Simulation summary

At the DFT (PBEsol) level, dhcp aluminum(0001) in P63/mmc, hexagonal (slab thickness = 11.8 Å) (remark: doubtful) shows a density of states within about 0.2 eV of the Fermi energy of 0.483 states/eV per atom.

According to DFT (PBE), LuTe (lutetium monotelluride) in P63/mmc, hexagonal has a density of states within about 0.4 eV of the Fermi energy of 0.685 states/eV per atom.

At the vdW-DF2 level, neutral O in an interstitial position (O_i) in C (carbon) in Fmmm, orthorhombic (48-atom supercell, referenced to the pure elements) (remark: doubtful: it includes the strain energy of another functional's geometry) shows a defect formation energy of 2.13 eV.

According to DFT (PBEsol), the yttrium gold titanium oxide YAuTi2O6 in Pmn21, orthorhombic has a cell length a of 7.310 Å, a b lattice parameter of 5.967 Å, a c of 5.370 Å, a calculated density of 6.771 g cm⁻³, an average distance from each atom to its closest neighbor of 1.942 Å and an average nearest-neighbor distance around Au (CN = 3) of 2.225 Å.

According to DFT (PBE), a neutral Ga-on-Sb antisite (Ga_Sb) (next to 2 Al and 2 Ga) in ordered Ga0.875Al0.125P0.75Sb0.25 in Pm, monoclinic (simulation box of 32 atoms) (remark: doubtful: the moment doesn't fit the electron count, so bands are partly filled on this k-mesh) has a M_tot per cell of 0.649 μ_B and a maximum site-projected spin moment of 0.069 μ_B.

According to DFT (PBE), a neutral vacant Mg site (Va_Mg) in ordered Mg0.5Zn0.5HfO3 in R3, rhombohedral (simulation box of 40 atoms) has a mean outward NN displacement Δr around the defect of 0.234 Å and a largest displacement of a host atom of 0.321 Å.

According to r2SCAN meta-GGA, a neutral Te vacancy (site 3 of 3) in Hf2ZrSe3Te3 in P3m1 (36-atom cell, from the pure elements) (remark: doubtful: it includes the strain energy of another functional's geometry) has a defect formation energy of 3.08 eV.

According to DFT (PBEsol), the Pt-Ni-Zn compound PtNiZn2 in Pmmm, orthorhombic has a density of states within about 0.2 eV of the Fermi energy of 0.257 states/eV per atom, a polycrystalline shear modulus in the Voigt-Reuss-Hill approximation of 70.75 GPa and a modulus of elasticity (Hill average) of 188.3 GPa.

At the r²SCAN+D3(BJ)-ATM level, Ag8SO3 in F-43m, cubic shows a hole effective mass mh* harmonically averaged over directions of 0.537 m0 and a largest normal-mode wavenumber at the simulation cell's Brillouin-zone center of 584.7 1/cm.

According to DFT (PBEsol), the scandium titanium nitride ScTi3N4 in R-3m, rhombohedral has a bulk modulus B of 278 GPa.

At the r2SCAN meta-GGA level, SnGeSi in P3m1, trigonal shows a cell length a of 4.171 Å and a c of 10.25 Å.

According to DFT (PBEsol), a neutral O vacancy in MgZn3O4 in I-42m (under +2.4% of biaxial strain in the (001) plane, 32-atom cell, from the pure elements) has a defect formation energy of 4.32 eV.

At the DFT (PBE) level, the chromium molybdenum silicide Cr3Mo3Si2 in R32, rhombohedral shows a calculated density of 7.857 g cm⁻³, an average distance from each atom to its closest neighbor of 2.421 Å, a cell length a of 6.688 Å, a c of 8.183 Å, an average nearest-neighbor distance around Cr (CN = 14) of 2.743 Å and an average nearest-neighbor distance around Mo (CN = 14) of 2.752 Å.

According to BLYP+D3(BJ), InGaSe2 in R3m has a mean atomic volume of 27.1 Å³ per atom.

According to DFT-LDA, a (11-20) slab of LiGaS2 (lithium thiogallate) in P3m1, trigonal (slab thickness = 11.4 Å) has a CBM depth below vacuum of 4.40 eV.

At the HSE06 hybrid DFT level, the cadmium aluminum chromium sulfide CdAlCrS4 in Imma, orthorhombic (remark: doubtful: it includes the strain energy of another functional's geometry) shows a ΔH_mix relative to CdCr2S4 (Fd-3m) and CdAl2S4 (Fd-3m) of -3.024 meV atom⁻¹.

At the DFT (PBE) level, a neutral vacant As site (Va_As) (next to 2 Ga and 2 In) in ordered In0.25Ga0.75As in Amm2, orthorhombic (32-atom supercell, referenced to the pure elements) shows a defect formation energy of 2.04 eV.

According to SCAN, AlN in Fm-3m (remark: doubtful: it includes the strain energy of another functional's geometry) has an enthalpy of formation of -1.55 eV/atom. As measured, AlN (P63mc) has a formation enthalpy of -76.47 kcal/mol (single crystal, 298.15 K, direct nitridation calorimetry).

At the HSEsol level, HfSeTe in P2/m (remark: doubtful: the step to a band edge, which was taken from another method's bands, may not hold here) shows a calculated band gap of 0.00 eV.

At the DFT (PBE) level, a neutral vacant Y site (Va_Y) in a sheet of Y2Se3 (yttrium(III) selenide) (simulation box of 35 atoms) (remark: doubtful) shows an electron work function of 6.49 eV.

At the PET-MAD-S 1.6 (machine-learned potential) level, Sn2Zr2GeC3 in Cmm2, orthorhombic shows a mean atomic volume of 18.9 Å³ per atom.

According to r²SCAN+rVV10, a neutral B vacancy in r-BN in R3m (50-atom cell) has a mean outward NN displacement Δr around the defect of 0.067 Å and a largest displacement of a host atom of 0.069 Å.

According to SevenNet-l3i5 (machine-learned potential), a (001) slab of MgO (magnesium oxide) in Pm-3n, cubic (slab thickness = 6.6 Å) has a γ_surf of 2.15 J/m2. In the lab, MgO (rock-salt, Fm-3m) shows a surface energy of 1.2 J/m² ((001) face).

According to DFT (PBEsol), the Fe-Pt-Ni compound Fe6PtNi in P-6m2, hexagonal (remark: doubtful: it relaxed to a cell whose proportions differ from the given one's by over 8%) has a density of states within about 0.4 eV of the Fermi energy of 1.574 states/eV per atom, a spin polarization around the Fermi energy of 38.63 % and a maximum site-projected spin moment of 1.227 μ_B.